Simulation summary

In experiments on the interface of GaAs with Al2O3, the valence band offset is 3.67 eV (GaAs's edge is the higher, film, HR-XPS core-level) and the conduction band offset is 2.09 eV (Al2O3's edge is the higher, (100) face, ALD film on S-passivated n-GaAs, XPS and energy loss). We ran r²SCAN+rVV10 with HSE06 band edges on rhombohedral alumina(0001) covered by cubic gallium arsenide (111)B and found that its band offset VBM(GaAs) − VBM(Al2O3) is 3.10 eV and its band offset CBM(GaAs) − CBM(Al2O3) is -3.79 eV.
When tetragonal iridium oxide (100) on hexagonal molybdenum disulfide (0001) is calculated with r²SCAN+rVV10 (remark: this method failed a lab check: work of separation), the work of separation is 0.350 J/m2.
We ran r²SCAN+rVV10 on tetragonal iridium oxide (110) on orthorhombic chromium monoboride (010) and found that its work of separation is 3.95 J/m2, its d_min (film–substrate) is 1.73 Å and its V_CPD is 1.86 eV.
We ran r²SCAN+rVV10 on orthorhombic Pd3Te2(010) on cubic YNiBi(110) (remark: this method failed a lab check: work of separation) and found that its work of separation is 1.95 J/m2.